* bare tungsten(110), reaction [C8H17O3P]H* + Hf(NMe2)4 → [C8H17O3P]Hf(NMe2)3* + HNMe2 (Hf(NMe2)4 = tetrakis(dimethylamido)hafnium) at a full inhibitor layer of octylphosphonic acid (bound by OctPO3H2 → PC8H18O3* + ½ H2; 5.4 per nm²), less one molecule per cell,, 1.48 nm² surface unit cell, gas-phase pressure of 10 Pa: transition-state theory on rev-vdW-DF2//r²SCAN+rVV10 (remark: not checked against measurements; from a constrained structure, not a true saddle; the reference layer relaxed to a lower form; with estimated vibrations) Arrhenius activation energy E_a with the adsorbed state as initial state, T = 250 °C 5.97 eV, base-10 logarithm of the unimolecular rate constant from the adsorbed state in s⁻¹ at 250 °C -49.0, log10 of the fraction of impinging molecules that react at 250 °C -64.6
* bare Cu(111), reaction Ru(EtCp)2 → C14H17Ru* + H* (by C-H scission; Ru(EtCp)2 = bis(ethylcyclopentadienyl)ruthenium) at a full inhibitor layer of butyltrihydroxysilane (bound by Si(nBu)(OH)3 → SiC4H11O3* + ½ H2; 5.4 per nm²), 1.48 nm² cell, gas at 10 Pa: transition-state theory on rev-vdW-DF2//r²SCAN+rVV10 (remark: not checked against measurements; a surface atom is drawn up, over an unknown barrier; from a constrained structure, not a true saddle; the reference layer relaxed to a lower form; with estimated vibrations) Arrhenius activation energy E_a with the adsorbed state as initial state, T = 250 °C 3.70 eV, base-10 logarithm of the unimolecular rate constant from the adsorbed state in s⁻¹ at 250 °C -21.8, log10 of the fraction of impinging molecules that react at 250 °C -36.9
* bare TiN(100) slab, reaction Ru(EtCp)2 → C14H17Ru* + H* (by C-H scission, on the surface's metal atoms; Ru(EtCp)2 = bis(ethylcyclopentadienyl)ruthenium) at a full inhibitor layer of octylphosphonic acid (bound by OctPO3H2 → PC8H18O3* + ½ H2; 5.0 per nm²), less one molecule per cell,, 1.78 nm² surface unit cell, gas-phase pressure of 10 Pa: transition-state theory on r²SCAN+rVV10 (remark: not checked against measurements; a lower path may exist; from a constrained structure, not a true saddle; its electronic state is in doubt; with estimated vibrations) Arrhenius activation energy E_a with the adsorbed state as initial state, T = 250 °C 3.47 eV, log10(ν / s⁻¹) of the reaction out of the adsorbed state at 250 °C 13.5, base-10 logarithm of the unimolecular rate constant from the adsorbed state in s⁻¹ at 250 °C -20.0
* wurtzite-structure (B4) CoO(0001) with 5.7 bridging OH per nm², standing in for the native oxide of cobalt, reaction Ru(acac)2(CO)2 → Ru(acac)(CO)2* + acac* (Ru(acac)2(CO)2 = bis(acetylacetonato)dicarbonylruthenium), 1.40 nm² surface unit cell, gas-phase pressure of 10 Pa: transition-state theory on rev-vdW-DF2//r²SCAN+rVV10 (remark: this method missed its lab check on sticking probabilities; a lower path may exist; a lower, reacted state exists; this method nearly closes the oxide's gap) Arrhenius activation energy E_a with the adsorbed state as initial state, T = 250 °C 1.27 eV, base-10 logarithm of the unimolecular rate constant from the adsorbed state in s⁻¹ at 250 °C -0.6, log10 of the reverse rate constant in s⁻¹ at 250 °C -1.9, log10 of the forward turnover frequency in s⁻¹ at 250 °C, neglecting the reverse reaction -8.9
* aminated monoclinic HfO₂(001) with 3.8 × 10¹⁴ cm⁻² bridging NH₂ and 3.8 × 10¹⁴ cm⁻² bridging OH, reaction N-H* + RuO4 → N-RuO3(OH)* (with one of the surface's N pulled off it and onto the Ru in the product's settled form), 1.06 nm² surface unit cell, gas-phase pressure of 10 Pa: transition-state theory on HSE06-D3(BJ)//r²SCAN+rVV10 (remark: r2SCAN+rVV10 missed its lab check on sticking probabilities; includes a rearrangement of the surface; the slab has a lower form) Arrhenius activation energy E_a with the adsorbed state as initial state, T = 250 °C 1.17 eV, base-10 logarithm of the unimolecular rate constant from the adsorbed state in s⁻¹ at 250 °C 2.8, log10 of the forward turnover frequency in s⁻¹ at 250 °C, neglecting the reverse reaction -5.6
* Cu₂O(100) with 5.6 μ-OH per square nanometre (modelling native copper oxide) carrying the O-MoF₅* from O-H* + MoF₆ → O-MoF₅* + HF, reaction MoF5* + H2 → MoHF4* + HF, 1.43 nm² surface unit cell, gas-phase pressure of 10 Pa: transition-state theory on rev-vdW-DF2//r²SCAN+rVV10 (remark: not checked against measurements; a lower path may exist; a spin crossing wasn't calculated; the precursor's own reaction is doubtful; the saddle covers only part of the step) Arrhenius activation energy E_a with the adsorbed state as initial state, T = 250 °C 1.28 eV, base-10 logarithm of the unimolecular rate constant from the adsorbed state in s⁻¹ at 250 °C -1.5, log10 of the reverse rate constant in s⁻¹ at 250 °C 11.2, log10 of the fraction of impinging molecules that react at 250 °C -16.9
* Si(100)-(2×1), with one H on each dimer atom, reaction Si-H* + Ru(acac)2(CO)2 → Si-Ru(acac)(CO)2* + Hacac (Ru(acac)2(CO)2 = bis(acetylacetonato)dicarbonylruthenium), 2.36 nm² cell, gas at 10 Pa: transition-state theory on r²SCAN+rVV10 (remark: this method missed its lab check on sticking probabilities; the saddle may be that of another motion) Arrhenius activation energy E_a with the adsorbed state as initial state, T = 250 °C 1.49 eV, log10(ν / s⁻¹) of the reaction out of the adsorbed state at 250 °C 12.8, base-10 logarithm of the unimolecular rate constant from the adsorbed state in s⁻¹ at 250 °C -1.6, log10 of the reverse rate constant in s⁻¹ at 250 °C -1.2, log10 of the fraction of impinging molecules that react at 250 °C -15.7
* amorphous SiO₂ with 4.1 OH/nm², reaction CCTBA → Co2(CO)5(C6H10)* + CO (CCTBA = dicobalt hexacarbonyl tert-butylacetylene) at a full inhibitor layer of (dimethylamino)trimethylsilane (bound by SiMe3(NMe2) + H* → SiC3H9* + C2H7N; 2.8 per nm²), less one molecule per cell,, 1.45 nm² surface unit cell, gas-phase pressure of 10 Pa: transition-state theory on r²SCAN+rVV10 (remark: not checked against measurements; from a constrained structure, not a true saddle; one patch of a glass that a learned potential made; the slab has a lower form; with estimated vibrations) Arrhenius activation energy E_a with the adsorbed state as initial state, T = 250 °C 1.60 eV, log10(ν / s⁻¹) of the reaction out of the adsorbed state at 250 °C 14.6, base-10 logarithm of the unimolecular rate constant from the adsorbed state in s⁻¹ at 250 °C -0.9, log10 of the reverse rate constant in s⁻¹ at 250 °C 10.8, log10 of the fraction of impinging molecules that react at 250 °C -12.7